Simulation summary

MS-PBEl gives the (101) surface of NbPd2Al3 (No. 123) (5.6 Å thick film) (remark: doubtful) a DOS within ~0.2 eV of E_F of 0.566 states/eV per atom.

LDA predicts that Pt2GeSn (No. 59) has a DOS within ~0.2 eV of E_F of 0.388 states/eV per atom.

r2SCAN+SOC gives the (010) surface of Sc6SeS5 (C2/m) (5.5 Å film) a DOS within ~0.2 eV of E_F of 0.655 states/eV per atom.

MVS predicts that NbAuAl (No. 194) has a DOS within ~0.2 eV of E_F of 0.614 states/eV per atom.

r2SCAN predicts that the (101) surface of TiBi2 (I4/mcm) (6.7 Å film) has a DOS within ~0.2 eV of E_F of 0.680 states/eV per atom.

r2SCAN-L gives BaSrPt (No. 156) a DOS within ~0.2 eV of E_F of 0.430 states/eV per atom.

vdW-DF-cx predicts that the (010) surface of TaIr5 (No. 65) (11.6 Å thick film) has a DOS within ~0.2 eV of E_F of 0.919 states/eV per atom.

MS0 predicts that the (001) surface of yttrium hypocarbide (Y2C) (No. 227) (7.7 Å thick film) has a DOS within ~0.2 eV of E_F of 0.458 states/eV per atom.

MS-PBEl gives Ca2PtAu (Amm2) a DOS within ~0.2 eV of E_F of 0.333 states/eV per atom and an average band velocity magnitude at E_F of 7.105 10⁵ m/s.

HISS predicts that the (001) surface of HoAu2 (I4/mmm) (4.5 Å film) (remark: doubtful) has a DOS within ~0.2 eV of E_F of 0.507 states/eV per atom.

r2SCAN gives the (100) surface of Rh3GeBi2 (No. 36) (11.6 Å thick film) a DOS within ~0.2 eV of E_F of 0.642 states/eV per atom.

LDA gives the (110) surface of Ca4Al2N (No. 141) (5.1 Å thick film) a DOS within ~0.2 eV of E_F of 0.698 states/eV per atom.

vdW-DF predicts that the (110) surface of MgLaSi2 (No. 141) (7.6 Å thick film) (remark: doubtful) has a DOS within ~0.2 eV of E_F of 0.362 states/eV per atom.

r2SCAN gives the (10-10) surface of PdNiCu2 (R-3m) (4.5 Å film) a DOS within ~0.2 eV of E_F of 0.652 states/eV per atom, a spin polarization near the Fermi level of -44.80 % and a maximum atom-resolved spin moment of 0.911 μ_B.

rVV10 gives a 2D form of VNi2Te3 (No. 11) (layer count 2) a DOS within ~0.2 eV of E_F of 0.680 states/eV per atom.

HSE06 predicts that the (11-20) surface of LaAuAs (No. 194) (8.8 Å thick film) has a DOS within ~0.2 eV of E_F of 0.318 states/eV per atom.

r2SCAN gives the (10-10) surface of Sr2Ni3 (No. 164) (7.0 Å thick film) a DOS within ~0.2 eV of E_F of 0.764 states/eV per atom, a spin polarization near the Fermi level of -38.10 % and a maximum atom-resolved spin moment of 0.672 μ_B.

SG4 predicts that the (100) surface of AgCuTeO (P4/nmm) (7.5 Å film) (remark: doubtful: this method may have relaxed the cell to another structure than the given one) has a DOS within ~0.2 eV of E_F of 0.644 states/eV per atom.

r2SCAN+rVV10 predicts that the (110) surface of Fe4Co5 (I4/mmm) (11.9 Å film) has a DOS within ~0.2 eV of E_F of 0.593 states/eV per atom, a spin polarization near the Fermi level of -57.01 % and a maximum atom-resolved spin moment of 3.121 μ_B.

BLYP gives the (10-10) surface of YTaN2 (R-3m) (5.6 Å film) a DOS within ~0.2 eV of E_F of 0.551 states/eV per atom.

r2SCAN+SOC gives the (111) surface of VPd3 (Pm-3m) (4.4 Å film) a DOS within ~0.2 eV of E_F of 0.788 states/eV per atom, a maximum atom-resolved spin moment of 2.043 μ_B and a maximum absolute m_orb over all atomic sites of 0.020 μ_B.

r2SCAN gives a (010) film of MoPt5 (about 12 Å thick, with Ni for the outermost Pt) a DOS within ~0.2 eV of E_F of 1.125 states/eV per atom.

HSE06 gives the (110) surface of CaAuZn3 (No. 63) (20.5 Å thick film) a DOS within ~0.2 eV of E_F of 0.399 states/eV per atom.

r2SCAN predicts that the (001) surface of AuAg2Sn4 (No. 12) (16.6 Å thick film) has a DOS within ~0.2 eV of E_F of 0.385 states/eV per atom.